With r²SCAN-L, we obtain for PtCdIn (P4/nmm) a density of states within about 0.2 eV of the Fermi energy of 0.436 states/eV per atom.
Calculations on the calcium zirconium bismuth oxide Ca₂ZrBiO₆ (P2₁/c, monoclinic) (in the Sr₂ZrBiO₆ lattice) with DFT-r2SCAN yield a density of states within about 0.4 eV of the Fermi energy of 0.220 states/eV per atom.
With DFT-r2SCAN, we obtain for RuCu₃Al₃ intermetallic (R3m, rhombohedral) an a-axis lattice constant of 2.750 Å, a cell length c of 43.18 Å, a mass density of 6.566 g/cm3 and an average nearest-neighbor distance of 2.537 Å.
With rVV10, we obtain for COTe (R3m) a volume of 26 Å³ per atom.
Calculations on the yttrium gallium tin germanide Y₃Ga₂SnGe (Cm, monoclinic) with DFT-r2SCAN yield a density of states within about 0.2 eV of the Fermi energy of 0.542 states/eV per atom.
Calculations on Ni7Zn3 (C2/m) (spins ferromagnetic) with MS1 (remark: doubtful: it includes the strain energy of another functional's geometry) yield a ΔHf of -0.1 eV/atom.
Calculations on the copper zinc aluminum selenide CuZnAlSe₃ (Cm, monoclinic) with B3LYP yield a calculated Eg^dir of 2.108 eV.
Calculations on C₁₀H₂Cl₂O₂S₂ (P2₁/c, monoclinic) with optB86b-vdW yield a calculated Eg^dir of 0.758 eV.
Calculations on AgCu₈ intermetallic (P3̄1m, trigonal) (-0.5% [11̄00] uniaxial strain) with PET-OMat-S (machine-learned potential) yield a strain-induced change in total energy of 0.110 meV/atom and an axial stress under uniaxial loading (tensile positive) of -0.570 GPa.
Calculations on Ag₂CdSiS₃Te (Pm, monoclinic) with PET-OMat-S (machine-learned potential) yield a shear modulus (VRH average) of 14.56 GPa, an E_Hill of 39.44 GPa, a largest normal-mode wavenumber at the simulation cell's Brillouin-zone center of 513.5 cm-1, a ΔE vs. Cm order of 3.775 meV/atom, a VRH Poisson's ratio of 0.354 and a longitudinal acoustic velocity (polycrystalline average) of 3.663 km/s.
Calculations on Ga2Al8P4Sb5As (C2) (+1% biaxial strain in the (001) plane) with DFT-HSE06 yield an a-axis lattice constant of 5.884 Å, a b-axis lattice constant of 29.52 Å, a cell length c of 5.773 Å, a mass density of 3.851 g/cm3, an average nearest-neighbor distance of 2.489 Å and a shortest Ga nearest-neighbour distance of 2.447 Å.
With SCAN, we obtain for Mg₇Sn intermetallic (Fm3̄m, cubic) (+1% equibiaxial strain in (001)) a density of states within about 0.2 eV of the Fermi energy of 0.372 states/eV per atom.